We ran DFT (r2SCAN) on an O atom (bonded to 1 In, 1 Ga and 1 Zn; 2.37 Å from the defect) at interstitial H (charge -1; as a hydroxyl; nearest metals Zn at 2.5 Å, In at 2.7 Å, In at 2.7 Å, Zn at 3.1 Å and In at 3.3 Å) in low-density a-InGaZnO4 (ρ = 5.24 g/cm³) (remark: such values missed their lab check; a learned potential made the glass; it may ionize in a larger cell; metals trap two of the electrons, and in HSE06 such forms are almost never as stable as charge +1; includes a lasting rearrangement of the glass) and found that its ¹⁷O quadrupole coupling C_Q (eQV_zz/h) is 4.70 MHz and its electric-field-gradient (EFG) asymmetry η is 0.35.